HSE06 on r2SCAN geometries run on amorphous form of InGaZnO4, Zn atom (neighbours O at 1.87, 1.90, 1.96 and 2.32 Å; nearest metal Ga at 3.08 Å; 3.24 Å from the defect) at an O vacancy holding one H (charge 0; as H on metal; the missing O was bonded to 1 In, 1 Ga and 1 Zn; nearest metals Ga at 1.8 Å, Zn at 2.1 Å, In at 2.5 Å, Zn at 2.7 Å and Zn at 3.2 Å) (remark: a learned potential made the glass; it may ionize in a larger cell; this form is never the stable one in HSE06) finished: s-projected atomic spin population (PAW sphere) = 0.006 electrons, p-electron spin moment of the atom within its PAW sphere = 0.005 electrons, l = 2 spin population in the atom's PAW augmentation sphere = 0.001 electrons
HSE06 on r2SCAN geometries run on amorphous In-Zn mixed oxide with a molar In-to-Zn ratio of 1:2, In atom (neighbours O at 2.10, 2.16, 2.20 and 2.37 Å; nearest metal Zn at 2.94 Å; 1.84 Å from the defect) with the most spin in its sphere at an O vacancy (charge +1; the missing O was bonded to 2 In and 2 Zn; nearest metals In at 1.8 Å, Zn at 2.0 Å, In at 2.6 Å, Zn at 3.0 Å and Zn at 3.0 Å) (remark: a learned potential made the glass; this form is never the stable one in HSE06) finished: s-projected atomic spin population (PAW sphere) = 0.106 electrons, p-electron spin moment of the atom within its PAW sphere = 0.078 electrons, l = 2 spin population in the atom's PAW augmentation sphere = 0.009 electrons
HSE06 on r2SCAN geometries run on amorphous Ga-Zn mixed oxide with a molar Ga-to-Zn ratio of 5:1, O atom (neighbours Ga at 1.78 Å (which has 3 O), Ga at 1.90 Å (5 O), Ga at 2.00 Å (5 O); 3.18 Å from the defect) at an O vacancy (charge +1; the missing O was bonded to 2 Ga and 1 Zn; nearest metals Ga at 1.9 Å, Ga at 1.9 Å, Zn at 2.6 Å, Ga at 3.1 Å and Ga at 3.3 Å) (remark: a learned potential made the glass; this form is never the stable one in HSE06) finished: s-projected atomic spin population (PAW sphere) = 0.003 electrons, p-electron spin moment of the atom within its PAW sphere = 0.059 electrons
DFT-r2SCAN run on amorphous multicomponent oxide with In, Ga and Zn cations in a mole ratio of 4:2:3, In atom (neighbours O at 2.09, 2.11, 2.15, 2.17 and 2.23 Å; nearest metal Ga at 3.09 Å; 3.63 Å from the defect) at interstitial H (charge 0; as H on metal; nearest metals Zn at 1.7 Å, In at 2.4 Å, Zn at 3.0 Å, In at 3.2 Å and Zn at 3.2 Å) (remark: a learned potential made the glass; the structure isn't a minimum in HSE06; this form is never the stable one in HSE06) finished: s-projected atomic spin population (PAW sphere) = -0.001 electrons, p-electron spin moment of the atom within its PAW sphere = -0.001 electrons, l = 2 spin population in the atom's PAW augmentation sphere = 0.001 electrons
HSE06 on r2SCAN geometries run on amorphous Ga-Zn mixed oxide with a molar Ga-to-Zn ratio of 1:1, O atom (neighbours Ga at 1.87 Å (which has 4 O), Ga at 1.89 Å (3 O), Zn at 2.01 Å (5 O); 3.03 Å from the defect) at an O vacancy holding one H (charge 0; as H on metal; the missing O was bonded to 1 Ga and 3 Zn; nearest metals Zn at 1.7 Å, Zn at 2.0 Å, Ga at 2.2 Å, Zn at 2.7 Å and Ga at 3.3 Å) (remark: a learned potential made the glass; this form is never the stable one in HSE06) finished: s-projected atomic spin population (PAW sphere) = 0.012 electrons, p-electron spin moment of the atom within its PAW sphere = 0.114 electrons
HSE06 on r2SCAN geometries run on amorphous multicomponent oxide with In, Ga and Zn cations in a mole ratio of 1:2:1, In atom (neighbours O at 2.11, 2.12, 2.16, 2.16 and 2.21 Å; nearest metal Zn at 3.12 Å; 3.65 Å from the defect) at an O vacancy holding one H (charge 0; as H on metal; the missing O was bonded to 3 In and 1 Ga; nearest metals Ga at 2.2 Å, In at 2.4 Å, In at 2.5 Å, In at 2.6 Å and Zn at 3.1 Å) (remark: a learned potential made the glass; it may ionize in a larger cell; this form is never the stable one in HSE06) finished: s-projected atomic spin population (PAW sphere) = 0.002 electrons, p-electron spin moment of the atom within its PAW sphere = 0.000 electrons, l = 2 spin population in the atom's PAW augmentation sphere = 0.000 electrons
HSE06 on r2SCAN geometries run on amorphous In-Ga oxide (In:Ga = 1:1), Ga atom (neighbours O at 1.83, 1.84 and 1.86 Å; nearest metal Ga at 3.09 Å; 1.74 Å from the defect) at an O vacancy (charge +1; the missing O was bonded to 1 In and 2 Ga; nearest metals Ga at 1.7 Å, In at 1.9 Å, Ga at 2.5 Å, Ga at 3.3 Å and In at 3.4 Å) (remark: a learned potential made the glass; this form is never the stable one in HSE06) finished: s-projected atomic spin population (PAW sphere) = 0.043 electrons, p-electron spin moment of the atom within its PAW sphere = 0.076 electrons, l = 2 spin population in the atom's PAW augmentation sphere = 0.013 electrons
DFT-r2SCAN run on amorphous multicomponent oxide with In, Ga and Zn cations in a mole ratio of 3:2:1, Ga atom (neighbours O at 1.80, 1.85 and 1.88 Å; nearest metal Ga at 2.73 Å; 1.9 Å from the defect) at an O vacancy (charge +1; the missing O was bonded to 2 In and 2 Ga; nearest metals Ga at 1.8 Å, Ga at 1.9 Å, In at 2.2 Å, In at 2.4 Å and Ga at 3.5 Å) (remark: a learned potential made the glass; this form is never the stable one in HSE06) finished: s-projected atomic spin population (PAW sphere) = 0.026 electrons, p-electron spin moment of the atom within its PAW sphere = 0.060 electrons, l = 2 spin population in the atom's PAW augmentation sphere = 0.023 electrons
DFT-r2SCAN run on amorphous Ga-Zn mixed oxide with a molar Ga-to-Zn ratio of 1:5, O atom (neighbours Ga at 1.84 Å (which has 3 O), Zn at 1.89 Å (4 O), Zn at 2.01 Å (4 O), Zn at 2.41 Å (4 O); 2.44 Å from the defect) at an O vacancy (charge +1; the missing O was bonded to 1 Ga and 3 Zn; nearest metals Ga at 1.7 Å, Zn at 1.9 Å, Zn at 2.2 Å, Zn at 2.7 Å and Zn at 3.3 Å) (remark: a learned potential made the glass; the structure isn't a minimum in HSE06; this form is never the stable one in HSE06) finished: s-projected atomic spin population (PAW sphere) = 0.003 electrons, p-electron spin moment of the atom within its PAW sphere = 0.062 electrons
HSE06 on r2SCAN geometries run on amorphous multicomponent oxide with In, Ga and Zn cations in a mole ratio of 2:1:2, Zn atom (neighbours O at 1.88, 1.93 and 1.94 Å; nearest metal In at 3.00 Å; 2.14 Å from the defect) at an O vacancy (charge +1; the missing O was bonded to 3 In and 1 Zn; nearest metals In at 2.0 Å, Zn at 2.1 Å, In at 2.2 Å, In at 2.6 Å and Zn at 3.6 Å) (remark: a learned potential made the glass; this form is never the stable one in HSE06) finished: s-projected atomic spin population (PAW sphere) = 0.004 electrons, p-electron spin moment of the atom within its PAW sphere = 0.009 electrons, l = 2 spin population in the atom's PAW augmentation sphere = 0.007 electrons
DFT-r2SCAN run on amorphous In-Ga-Zn oxide (In:Ga:Zn = 1:3:6), O atom (neighbours Zn at 1.94 Å (which has 3 O), Zn at 1.97 Å (4 O), Zn at 2.00 Å (4 O), Zn at 2.12 Å (5 O); 3.02 Å from the defect) at an O vacancy (charge +1; the missing O was bonded to 1 In, 1 Ga and 2 Zn; nearest metals Zn at 1.8 Å, Zn at 1.9 Å, Ga at 2.3 Å, In at 2.5 Å and Zn at 2.8 Å) (remark: a learned potential made the glass; this form is never the stable one in HSE06) finished: s-projected atomic spin population (PAW sphere) = 0.005 electrons, p-electron spin moment of the atom within its PAW sphere = 0.049 electrons
DFT-r2SCAN run on amorphous form of Ga2O3, Ga atom (neighbours O at 1.85, 1.87, 1.93 and 1.95 Å; H at 1.77 Å; nearest metal Ga at 3.02 Å; 1.77 Å from the defect) at interstitial H (charge 0; as H on metal; nearest metals Ga at 1.8 Å, Ga at 1.9 Å, Ga at 2.4 Å, Ga at 2.9 Å and Ga at 3.0 Å) (remark: a learned potential made the glass; the structure isn't a minimum in HSE06; this form is never the stable one in HSE06) finished: s-projected atomic spin population (PAW sphere) = 0.009 electrons, p-electron spin moment of the atom within its PAW sphere = 0.024 electrons, l = 2 spin population in the atom's PAW augmentation sphere = 0.029 electrons
LAK on r2SCAN geometries run on amorphous multicomponent oxide with In, Ga and Zn cations in a mole ratio of 1:3:2, O atom (neighbours Ga at 1.80 Å (which has 3 O), Zn at 1.95 Å (5 O), Zn at 1.99 Å (4 O); 2.61 Å from the defect) at an O vacancy holding one H (charge 0; as H on metal; the missing O was bonded to 1 In and 3 Ga; nearest metals Ga at 1.7 Å, In at 2.2 Å, Ga at 2.3 Å, Ga at 2.4 Å and Ga at 3.0 Å) (remark: a learned potential made the glass; this form is never the stable one in HSE06) finished: s-projected atomic spin population (PAW sphere) = 0.002 electrons, p-electron spin moment of the atom within its PAW sphere = 0.044 electrons
LAK on r2SCAN geometries run on amorphous multicomponent oxide with In, Ga and Zn cations in a mole ratio of 5:1:6, Ga atom (neighbours O at 1.82, 1.84 and 1.95 Å; nearest metal Zn at 2.69 Å; 2.47 Å from the defect) with the most spin in its sphere at an O vacancy holding one H (charge 0; as H on metal; the missing O was bonded to 3 In and 1 Ga; nearest metals In at 2.2 Å, Ga at 2.5 Å, In at 2.7 Å, In at 2.9 Å and Zn at 3.4 Å) (remark: a learned potential made the glass; it may ionize in a larger cell; this form is never the stable one in HSE06) finished: s-projected atomic spin population (PAW sphere) = 0.066 electrons, p-electron spin moment of the atom within its PAW sphere = 0.077 electrons, l = 2 spin population in the atom's PAW augmentation sphere = 0.017 electrons
LAK on r2SCAN geometries run on amorphous multicomponent oxide with In, Ga and Zn cations in a mole ratio of 2:3:1, In atom (neighbours O at 2.14, 2.20, 2.23 and 2.39 Å; nearest metal Zn at 3.21 Å; 1.85 Å from the defect) with the most spin in its sphere at an O vacancy (charge +1; the missing O was bonded to 1 In, 1 Ga and 1 Zn; nearest metals In at 1.9 Å, Zn at 2.3 Å, Ga at 2.6 Å, In at 3.0 Å and In at 3.2 Å) (remark: a learned potential made the glass; this form is never the stable one in HSE06) finished: s-projected atomic spin population (PAW sphere) = 0.224 electrons, p-electron spin moment of the atom within its PAW sphere = 0.100 electrons, l = 2 spin population in the atom's PAW augmentation sphere = -0.006 electrons
LAK on r2SCAN geometries run on amorphous multicomponent oxide with In, Ga and Zn cations in a mole ratio of 1:1:2, In atom (neighbours O at 2.12, 2.15, 2.17, 2.22, 2.39 and 2.54 Å; nearest metal Zn at 2.87 Å; 4.62 Å from the defect) at an O vacancy (charge +1; the missing O was bonded to 1 In and 2 Zn; nearest metals Zn at 2.0 Å, Zn at 2.3 Å, In at 2.3 Å, Ga at 3.3 Å and Ga at 3.5 Å) (remark: a learned potential made the glass; it may ionize in a larger cell; this form is never the stable one in HSE06) finished: s-projected atomic spin population (PAW sphere) = 0.006 electrons, p-electron spin moment of the atom within its PAW sphere = 0.001 electrons, l = 2 spin population in the atom's PAW augmentation sphere = 0.000 electrons
DFT-r2SCAN run on amorphous In-Ga oxide (In:Ga = 1:2), Ga atom (neighbours O at 1.85, 1.86, 1.87 and 1.87 Å; nearest metal Ga at 3.03 Å; 3.97 Å from the defect) at an O vacancy (charge +1; the missing O was bonded to 4 Ga; nearest metals Ga at 1.9 Å, Ga at 2.3 Å, Ga at 2.3 Å, Ga at 2.4 Å and Ga at 3.2 Å) (remark: a learned potential made the glass; this form is never the stable one in HSE06) finished: s-projected atomic spin population (PAW sphere) = 0.002 electrons, p-electron spin moment of the atom within its PAW sphere = 0.003 electrons, l = 2 spin population in the atom's PAW augmentation sphere = 0.001 electrons
LAK on r2SCAN geometries run on amorphous In-Ga mixed oxide with a molar In-to-Ga ratio of 1:5, Ga atom (neighbours O at 1.81, 1.84, 2.01 and 2.04 Å; nearest metal Ga at 2.82 Å; 3.49 Å from the defect) at an O vacancy (charge +1; the missing O was bonded to 3 Ga; nearest metals Ga at 1.5 Å, Ga at 1.9 Å, Ga at 2.1 Å, Ga at 3.2 Å and Ga at 3.5 Å) (remark: a learned potential made the glass; this form is never the stable one in HSE06) finished: s-projected atomic spin population (PAW sphere) = 0.005 electrons, p-electron spin moment of the atom within its PAW sphere = 0.007 electrons, l = 2 spin population in the atom's PAW augmentation sphere = 0.002 electrons
HSE06 on r2SCAN geometries run on amorphous Ga-Zn mixed oxide with a molar Ga-to-Zn ratio of 2:1, O atom (neighbours Ga at 1.87 Å (which has 4 O), Zn at 1.97 Å (2 O), Zn at 1.99 Å (4 O), Zn at 2.17 Å (4 O); 2.87 Å from the defect) at an O vacancy (charge +1; the missing O was bonded to 1 Ga and 2 Zn; nearest metals Zn at 1.5 Å, Ga at 2.0 Å, Zn at 2.8 Å, Ga at 3.0 Å and Zn at 3.1 Å) (remark: a learned potential made the glass; this form is never the stable one in HSE06) finished: s-projected atomic spin population (PAW sphere) = 0.008 electrons, p-electron spin moment of the atom within its PAW sphere = 0.053 electrons